Simulation summary

We ran HSE06 hybrid DFT on BaZnSb2 (space group P4/nmm) (+1.6% biaxial strain in the (001) plane) and found that its theoretical bandgap is 0.00 eV.
When RbKZnTe (space group F-43m) is calculated with DFT (PBEsol), the a-axis length is 8.304 Å, the calculated density is 3.683 g/cc and the ⟨dNN⟩ is 3.596 Å.
When TaV5Rh2 (space group P-4m2) (+2% biaxial strain in the (001) plane) is calculated with SCAN, the cell volume per atom is 14.2 Å3/atom.
When CdHgZn2S4 (space group I-42m) (-1% uniaxial strain along [001]) is calculated with DFT (PBEsol), the cell volume per atom is 21.9 Å3/atom.
We ran DFT (PBEsol) on EuMg2Ag4 (space group I4/mmm) and found that its formation enthalpy is -0.27 eV per atom.
We ran Stillinger-Weber (force field) on Cd5ZnS5Se (space group Cm) and found that its G_Hill is 39.07 GPa, its Young's modulus E in the Hill approximation is 97.14 GPa, its ν_VRH is 0.243, its polycrystalline longitudinal sound velocity is 4.843 km/s, its transverse sound velocity vt of the polycrystalline aggregate is 2.821 km/s and its Debye temperature derived from elastic moduli is 321.1 K.
We ran MACE-MPA-0 (machine-learned potential) on LaRh2O6 (space group P-31m) (+2.4% biaxial strain in the (10-10) plane) and found that its cell volume per atom is 14.0 Å3/atom.
We ran BEEF-vdW on Sr2Ca2Sb2S (space group I4/mmm) and found that its cell volume per atom is 33.9 Å3/atom.